Q: What does DFT-HSE06 give for the point defect N_S in La2S5Sn (Pbam) (site 4g at 0.19 0.07 0)?
A: The donor level (0/+) above E_v is 0.59 eV and the donor level (0/+) below E_c is 0.00 eV.